First-principles data

1. orthorhombic ZrWMn (Imma), (011) surface plane: r2SCAN meta-GGA work function φ 3.18 eV
2. monoclinic HfW₇ (C2/m), (201) surface plane: r2SCAN meta-GGA work function φ 4.73 eV
3. monoclinic Ba₂CuP₂ (C2/m), (201̄) surface plane: r2SCAN+rVV10 work function φ 2.16 eV
4. orthorhombic Ni₃PdB₂ (Fmm2), (010) surface plane, without spin polarization: r2SCAN meta-GGA work function φ 4.44 eV
5. cubic perovskite YRh₃B, (111) surface plane: DFT (PBEsol) work function φ 4.57 eV
6. NiCuSb2 (P-3m1), (01-12) surface, no spin: r2SCAN meta-GGA work function φ 4.64 eV
7. orthorhombic YCo₄B₂C (Cmmm), (131) surface plane: r2SCAN meta-GGA work function φ 4.33 eV
8. rhombohedral Mn₂Co₂Ni₂SnGe (R3̄m), (112̄0) surface plane: r2SCAN meta-GGA work function φ 4.56 eV